First-principles data

Task: estimate the DFT-PBEsol result for SrAgIn (space group Imm2) (-0.75% biaxial strain in the (001) plane).
Answer: softest optical mode frequency at q = 0 (negative if unstable) 64.48 cm^-1

Q: What does MACE-MPA-0 (machine-learned potential) give for Ge4 O9 Zn1 (space group C2, no. 5)?
A: The softest optical mode frequency at q = 0 (negative if unstable) is -95.72 cm^-1.

Task: estimate the DFT-r2SCAN result for Ca2 Se5 Si1 (space group Cm, no. 8).
Answer: softest optical mode frequency at q = 0 (negative if unstable) 54.94 cm^-1

Q: What does DFT-r2SCAN give for Cu2 Hf1 (space group P6/mmm, no. 191) (remark: doubtful)?
A: The softest optical mode frequency at q = 0 (negative if unstable) is 118.2 cm^-1.

Q: What does DFT-PBEsol give for H2 Lu1 O2 Y1 (space group P-4m2, no. 115) (using the LaYO2H2 cell parameters)?
A: The softest optical mode frequency at q = 0 (negative if unstable) is 64.56 cm^-1, the average high-frequency dielectric constant is 4.900, the static refractive index n(0) averaged over directions is 2.214 and the birefringence Δn (ne − no) is 0.014.

Task: estimate the Hartree-Fock result for ordered Rb0.5K2.5P (space group P3m1, no. 156) (+1.5% biaxial strain parallel to (0001)).
Answer: softest optical mode frequency at q = 0 (negative if unstable) 46.91 cm^-1

Q: What does MACE-MPA-0 (machine-learned potential) give for monoclinic indium germanate (shear strain of +1.2% between the [100] and [010] directions)?
A: The softest optical mode frequency at q = 0 (negative if unstable) is -35.40 cm^-1.

Task: estimate the rVV10 result for Mo2 S5 Se3 Ti2 (space group P3m1, no. 156) (shear strain of +1.12% between the [11-20] and [1-100] directions).
Answer: softest optical mode frequency at q = 0 (negative if unstable) 14.39 cm^-1

Q: What does DFT-r2SCAN give for Ca2NBr (calcium nitride bromide) (space group R3m, no. 160)?
A: The softest optical mode frequency at q = 0 (negative if unstable) is 88.06 cm^-1, the orientation-averaged phonon thermal conductivity at 300 K is 5.178 W/mK, the lattice thermal conductivity perpendicular to the c axis at 300 K is 6.320 W/mK, the c-axis phonon thermal conductivity κph at T = 300 K is 2.894 W/mK and the direction-averaged lattice contribution to the thermal conductivity at 300 K with every element isotopically pure is 5.247 W/mK.

Q: What does DFT-HSE06 give for NaLi2Sb (space group Fm-3m)?
A: The softest optical mode frequency at q = 0 (negative if unstable) is 141.2 cm^-1.

Task: estimate the DFT-PBEsol result for Ag1 Al5 Mo1 Nb1 (space group Pmm2, no. 25).
Answer: softest optical mode frequency at q = 0 (negative if unstable) 110.5 cm^-1, dimensionless electron–phonon coupling λel-ph 0.183 and mean free path of electrons at 300 K 8.074 nm

Q: What does DFT-HSE06 give for Ag1 W5 (space group Cmmm, no. 65) (-1% biaxial strain parallel to (001))?
A: The softest optical mode frequency at q = 0 (negative if unstable) is 76.00 cm^-1.